Simulation summary

RPBE//rev-vdW-DF2 run on the reaction CH3OH* → CH3* + OH* on Ir(111) precovered with 7.8 CO per nm², 1.03 nm² cell (remark: not checked against measurements; the layer rearranges into a higher form than its reference, and a lower one may exist) finished: surface reaction energy ΔE, each adsorbate in its own cell = 0.56 eV
PBE0-D3(BJ) on r²SCAN+rVV10 geometries run on amorphous La2Si2O7, reaction La-O + H2 → La-H + H-O of one molecule with one La-O bond, at one 2.43 Å bond picked as typical, with the attacked La bonded to 8 O, and the leaving O to 1 Si and 2 La at angles of 108° and 157° to the bond (remark: the same calculation in r2SCAN+rVV10 missed its lab check on reaction energies; a learned potential made the glass; other bonds change too; the search is unsure in glasses with a metal; the attacked bond doesn't fully break) finished: product-state energy with the free molecule plus empty glass as the zero of energy (negative = more stable) = 1.48 eV
HSE06-D3(BJ)//r²SCAN+rVV10 run on amorphous InGaZnO4 surface bearing 6.9 OH groups per nm², reaction O-BCl2* + H2O → O-BCl(OH)* + HCl (co-reactant's ligand exchange; following O-H* + BCl3 → O-BCl2* + HCl; the grafted B is bonded to one O and one OH of the surface), 1.16 nm² slab cell (remark: not checked against measurements; one patch of a glass that a learned potential made; the starting surface has a lower form) finished: E_rxn at the most stable site found (separated products vs. separated reactants) = -0.28 eV
RPBE//r²SCAN+rVV10 run on ScF3(100) at its fivefold site, ligand transfer F* + AlCl(CH3)2 → CH3* + AlFCl(CH3), which hands CH3 to a top Sc atom (originally bonded to 5 F; already with 1 CH3 in place of as many F), 1.62 nm² cell (remark: not checked against measurements; other bonds change too; the product has a lower form) finished: E_rxn, isolated reactants to isolated products = 1.67 eV, desorption energy of the volatile product = 0.95 eV
optB88-vdW//rev-vdW-DF2 run on elementary step SiI2N(CH3)2* → N(CH3)2* + SiI2* over silicon-terminated ZrSi2(021) indexed with c < a < b (remark: not checked against measurements) finished: surface reaction energy ΔE, each adsorbate in its own cell = -0.54 eV
rev-vdW-DF2 run on the reaction CH3NC(CH3)NC* + O* → CH2NC(CH3)NC* + OH* on Co(0001) (remark: not checked against measurements) finished: surface reaction energy ΔE, each adsorbate in its own cell = 0.32 eV
rev-vdW-DF2 run on Al(acac)(CH3)2 → Al(CH3)2 + acac, all adsorbed on Mo(111), acac: acetylacetonate (remark: this method puts whole depositions too far uphill) finished: surface reaction energy ΔE, each adsorbate in its own cell = -0.05 eV
rev-vdW-DF2 on r²SCAN+rVV10 geometries run on amorphous As2Se3, reaction As-Se + HCl → As-Cl + H-Se of one molecule with one As-Se bond, at one 2.4 Å bond picked as typical, with the attacked As bonded to 3 Se, and the leaving Se to 1 Se and 1 As at an angle of 97° to the bond (remark: the same calculation in r2SCAN+rVV10 missed its lab check on reaction energies; a learned potential made the glass; includes a lasting rearrangement of the glass) finished: product-state energy with the free molecule plus empty glass as the zero of energy (negative = more stable) = 0.22 eV
rev-vdW-DF2 run on elementary step CH3Cl* → CH3* + Cl* on the Al/Cu-terminated θ-CuAl2(101) surface (remark: not checked against measurements) finished: surface reaction energy ΔE, each adsorbate in its own cell = -1.83 eV
r²SCAN+rVV10 run on hydroxylated anatase TiO2(001), with 4.7 terminal OH per nm², reaction O-Ti(NMe2)3* + O → O-Ti(NMe2)2(NMeCH2)* + OH (hydrogen abstraction by a radical; following O-H* + Ti(NMe2)4 → O-Ti(NMe2)3* + HNMe2; the grafted Ti is bonded to one O of the surface), 1.28 nm² cell (remark: not checked against measurements; its electronic state is in doubt; the starting surface has a lower form) finished: energy of reaction between isolated reactants and isolated products = -1.50 eV
optB88-vdW//rev-vdW-DF2 run on splitting of an adsorbed C2H4 molecule into 2 CH2 adspecies on Rh(100) (remark: not checked against measurements) finished: surface reaction energy ΔE, each adsorbate in its own cell = 0.45 eV
RPBE//rev-vdW-DF2 run on CH3CH(CH3)NC(CH3)N(ad) → CH3C(CH3)NC(CH3)N(ad) + H(ad) on Al/Ni-terminated NiAl(110) precovered with 12.8 × 10¹⁴ Al atoms/cm², simulation cell of 0.94 nm² in the surface plane (remark: not checked against measurements; the surface itself rearranges) finished: surface reaction energy ΔE, each adsorbate in its own cell = 1.40 eV
optB88-vdW//rev-vdW-DF2 run on surface reaction Pt(CH3)2(CO)2(ads) + O(ads) → Pt(CH2)(CH3)(CO)2(ads) + OH(ads) on Pt(111) (remark: this method puts whole depositions too far uphill; a bond is so stretched that an adsorbate may be little more than its pieces; a ligand is bound by another atom than usual) finished: surface reaction energy ΔE, each adsorbate in its own cell = -0.16 eV
RPBE//r²SCAN+rVV10 run on bare InP(110), etch step SF6(g) → 2 F (each on 1 In) + SF4 (near the surface, with no covalent bond to it) (SF6 breaking its S-F bond), 1.47 nm² cell (remark: not checked against measurements; its electronic state is in doubt) finished: E(product) − E(separated reactants) = -0.69 eV
rev-vdW-DF2 run on reaction Al(C2H5)2(Cp)* → Al(C2H5)(Cp)* + C2H5* on Al/Cu-terminated η2-CuAl(001) (axes b < c < a) (remark: this method puts whole depositions too far uphill; an adsorbate's ring lies on the surface, and has nearly left its metal) finished: surface reaction energy ΔE, each adsorbate in its own cell = -0.23 eV
RPBE//rev-vdW-DF2 run on the reaction Hf(CH3O)(MeCp)2* → Hf(CH3O)(MeCp)* + (MeCp)* on Si-terminated HfSi(210) (axes b < c < a) (remark: this method puts whole depositions too far uphill) finished: surface reaction energy ΔE, each adsorbate in its own cell = -0.44 eV
rev-vdW-DF2 on r²SCAN+rVV10 geometries run on silicon-rich amorphous SiN:H containing 13 at.% hydrogen (modeled as Si52N56H16), reaction Si-H + HCl → Si-Cl + H2 of one molecule with one Si-H bond, for a single site chosen for its low-energy transition state, bond length 1.48 Å, the Si under attack bound to 1 H and 3 N and the departing H to 1 Si (remark: the same calculation in r2SCAN+rVV10 missed its lab check on reaction energies; the glass is a bond-switching model) finished: ΔE_rxn (vs. free molecule + empty glass, by-product removed to the gas phase, negative = favourable) = -0.76 eV
rev-vdW-DF2//r²SCAN+rVV10 run on 4H-SiC(0001), with one H on each top Si atom, etch step (*C)2SiH2 + H(g) → (*C)SiH2• + *CH (H• breaking the Si-C back bond, from the C side; once the site has reacted with 1 H2), 0.98 nm² cell (remark: not checked against measurements; on the hexagonally stacked one of this polytype's two terraces) finished: reaction energy E_rxn of product formation at the best site located, referenced to infinitely separated reactants = -0.65 eV
optB88-vdW//rev-vdW-DF2 run on ZrF4* + H* → ZrF3* + HF* step on Al-terminated ZrAl3(110) with the D0₂₃ structure (remark: this method puts whole depositions too far uphill) finished: surface reaction energy ΔE, each adsorbate in its own cell = 2.72 eV
RPBE//r²SCAN+rVV10 run on low-cristobalite SiO2(101) with 4.9 single silanol groups per square nanometre, reaction O-SiH2(NHtBu)* + OH → O-SiH2(OH)* + NHtBu (ligand's substitution by a radical; following O-H* + SiH2(NHtBu)2 → O-SiH2(NHtBu)* + tBuNH2; the grafted Si is bonded to one O of the surface), 1.63 nm² slab cell (remark: not checked against measurements) finished: energy of reaction between isolated reactants and isolated products = -1.32 eV, E_rxn at the most stable site found (separated products vs. separated reactants) = -1.54 eV, reaction energy from separated reactants to adsorbed products, before desorption = -1.53 eV, desorption energy of the gas-phase product = 0.21 eV
RPBE//r²SCAN+rVV10 run on hydroxylated hexagonal La2O3(0001), with 10.0 OH per nm², reaction OH* + aniline → NHPh* + H2O (surface group's replacement), 1.20 nm² cell (remark: not checked against measurements) finished: E_rxn at the most stable site found (separated products vs. separated reactants) = 0.92 eV
RPBE//rev-vdW-DF2 run on reaction Si2Cl6* → 2 SiCl3* on Ni/Si-terminated NiSi(010) (axes b < a < c) (remark: not checked against measurements) finished: surface reaction energy ΔE, each adsorbate in its own cell = -1.12 eV
r²SCAN+rVV10//rev-vdW-DF2 run on the reaction Hf(MeCp)(CH3)* → Hf(MeCp)* + CH3* on Hf/N-terminated HfN(100) (remark: this method puts whole depositions too far uphill) finished: surface reaction energy ΔE, each adsorbate in its own cell = 0.68 eV
optB88-vdW//rev-vdW-DF2 run on the reaction CH2NCHCH* → CHCHN* + CH2* on Al-terminated Ni2Al3(10-11) (remark: not checked against measurements) finished: surface reaction energy ΔE, each adsorbate in its own cell = -0.86 eV